DFT results

Formula, Space group, Theory, Remark, Result
R-3m SrCN2(01-12) on F-43m InSb(110), -, r²SCAN+rVV10 with HSE06 band edges, -, valence band offset of SrCN2 with respect to InSb -1.27 eV; conduction band offset of SrCN2 with respect to InSb 3.05 eV
a-ZrO2–AuIr interface, -, r²SCAN with HSE06 band edges, a learned potential made the glass; doubtful, p-type Schottky barrier 3.18 eV
Ruddlesden-Popper Ca3Ti2O7(100)/trigonal Sm2O2S(01-11) heterointerface, -, r²SCAN+rVV10 with HSE06 band edges, 4f levels left out, valence band offset of Ca3Ti2O7 with respect to Sm2O2S -0.902 eV; conduction band offset of Ca3Ti2O7 with respect to Sm2O2S -0.802 eV
body-centered tetragonal In(110)/rhombohedral Al2O3(0001) interface, -, r²SCAN+rVV10 with HSE06 band edges, this method failed a lab check: a barrier's change between two metals on one substrate, n-type Schottky barrier 4.92 eV; p-type Schottky barrier 3.28 eV
cubic RbF(100) on tetragonal AlInP2(001) [zincblende (100)], -, r²SCAN+rVV10, -, ideal work of separation (W_sep) 0.566 J/m2; shortest nearest-neighbor distance across the interface 2.27 angstrom; interface dipole -2.05 eV
Ccce AuSn4(001) on P-3m1 Ge2Sb2Te5(0001), -, r²SCAN+rVV10, -, shortest nearest-neighbor distance across the interface 3.12 angstrom; interface dipole 0.0487 eV
cubic PbSe(100) on tetragonal AlGaAs2(100) [zincblende (110)], -, r²SCAN+rVV10, -, ideal work of separation (W_sep) 0.652 J/m2; shortest nearest-neighbor distance across the interface 2.41 angstrom; interface dipole -0.641 eV
hexagonal Co(10-11)/tetragonal CdSnAs2(110) interface, -, r²SCAN+rVV10 with HSE06 band edges, this method failed a lab check: a barrier's change between two metals on one substrate, n-type Schottky barrier -0.387 eV; p-type Schottky barrier 0.578 eV
Pd(111)/MgWO4(010), -, r²SCAN+rVV10 with HSE06 band edges, -, n-type Schottky barrier 1.35 eV
cubic LaN(100) on SiC(100) (F-43m), -, r²SCAN+rVV10, -, shortest nearest-neighbor distance across the interface 1.70 angstrom
D022 NbGa3(112)/trigonal CaSb2O6(10-12) interface, -, r²SCAN+rVV10 with HSE06 band edges, this method failed a lab check: a barrier's change between two metals on one substrate, n-type Schottky barrier 0.551 eV; p-type Schottky barrier 4.25 eV
AlAs3Ca3, No. 62, DFT (r2SCAN), -, mass per unit volume 3.59 g/cm3; decomposition energy ΔEd (compound minus competing phases) -30 meV/atom; cohesive energy 3.90 eV per atom
cubic K2Se(111)/β-TeO3(01-12) heterointerface, -, r²SCAN+rVV10 with HSE06 band edges, -, valence band offset of K2Se with respect to TeO3 2.13 eV; conduction band offset of K2Se with respect to TeO3 1.95 eV
P63mc AlN(11-20) on Cmcm Ta3N5(110), -, r²SCAN+rVV10 with HSE06 band edges, -, valence band offset of AlN with respect to Ta3N5 -0.572 eV; conduction band offset of AlN with respect to Ta3N5 2.84 eV
a-ZrO2–Pd3Co interface, -, DFT (r2SCAN), a learned potential made the glass, metal work function after separation from the dielectric 4.80 eV; unrelaxed work of separation 1.30 J/m2
vertical GeI2/MoS2 heterostructure of monolayers, -, r²SCAN+rVV10 with HSE06 band edges, -, conduction band offset of GeI2 with respect to MoS2 0.559 eV
"cubic CaF2(111)/tetragonal SnO(001) heterointerface, lattice match 2", -, r²SCAN+rVV10 with HSE06 band edges, -, valence band offset of CaF2 with respect to SnO -5.58 eV; conduction band offset of CaF2 with respect to SnO 3.67 eV
trigonal ZrSe2(0001)/corundum-type Mg4Nb2O9(0001) heterointerface, -, r²SCAN+rVV10 with HSE06 band edges, -, valence band offset of ZrSe2 with respect to Mg4Nb2O9 0.391 eV; conduction band offset of ZrSe2 with respect to Mg4Nb2O9 -4.01 eV
trigonal TiS2(0001) on tetragonal MgF2(110), -, r²SCAN+rVV10, -, ideal work of separation (W_sep) 0.254 J/m2; shortest nearest-neighbor distance across the interface 2.98 angstrom; interface dipole -0.0546 eV
cubic NbN(100)/cubic ErNiSb(100) interface, -, r²SCAN+rVV10 with HSE06 band edges, this method failed a lab check: a barrier's change between two metals on one substrate; 4f levels left out, n-type Schottky barrier 0.0738 eV; p-type Schottky barrier 0.323 eV
Zn/CdSe(10-10) Schottky contact, -, r²SCAN with HSE06 band edges, this method failed a lab check: a barrier's change between two contacts on one III–V crystal; this method failed a lab check: a barrier's change between two nitrides or other such compounds on Si or Ge, n-type Schottky barrier -0.118 eV; p-type Schottky barrier 1.53 eV
NiTe2 contact to 1L-InSe, -, r²SCAN+rVV10 with HSE06 band edges, "this method failed a lab check: a barrier's change between two contacts, against spectra", n-type Schottky barrier 0.521 eV; p-type Schottky barrier 1.89 eV
"R-3m GeSb2Te4(0001) on F-43m SiC(100), fit 2", -, r²SCAN+rVV10 with HSE06 band edges, -, valence band offset of GeSb2Te4 with respect to SiC 2.13 eV; conduction band offset of GeSb2Te4 with respect to SiC 0.131 eV
monoclinic LaTaO4(100)/cubic Li2Te(110) heterointerface, -, r²SCAN+rVV10 with HSE06 band edges, -, valence band offset of LaTaO4 with respect to Li2Te -2.27 eV; conduction band offset of LaTaO4 with respect to Li2Te -0.191 eV
monoclinic V2O5(001) on orthorhombic Ag3PS4(110), -, r²SCAN+rVV10, -, ideal work of separation (W_sep) 0.257 J/m2; shortest nearest-neighbor distance across the interface 2.43 angstrom; interface dipole 1.52 eV
Ag(111)/BaSO4(001), -, r²SCAN+rVV10 with HSE06 band edges, -, n-type Schottky barrier 4.02 eV
wurtz-stannite Cu2MgSiS4(010) on hexagonal ZnS(10-10) [4H polytype], -, r²SCAN+rVV10, -, ideal work of separation (W_sep) 0.553 J/m2; shortest nearest-neighbor distance across the interface 2.29 angstrom; interface dipole -0.320 eV
P4/mbm Mo3B2(100) on Pnma Mg2SiO4(100), -, r²SCAN+rVV10, this method failed a lab check: work of separation, ideal work of separation (W_sep) 2.04 J/m2
vertical PtTeS/W0.5Mo0.5Se2 heterostructure of monolayers, -, r²SCAN+rVV10 with HSE06 band edges, "unreliable, as it has next to no gap", conduction band offset of PtTeS with respect to W0.5Mo0.5Se2 -1.43 eV
P63/mmc InGaO3(11-20) on Fm-3m PbS(100), -, r²SCAN+rVV10, -, ideal work of separation (W_sep) 1.37 J/m2; shortest nearest-neighbor distance across the interface 2.43 angstrom; interface dipole 0.367 eV
γ-Bi2MoO6(100)/cubic AlAs(110) heterointerface, -, r²SCAN+rVV10 with HSE06 band edges, -, valence band offset of Bi2MoO6 with respect to AlAs -2.60 eV; conduction band offset of Bi2MoO6 with respect to AlAs -1.54 eV
cubic Sr3SnO(110) on cubic InAs(110), -, r²SCAN+rVV10, -, shortest nearest-neighbor distance across the interface 2.74 angstrom; interface dipole -2.30 eV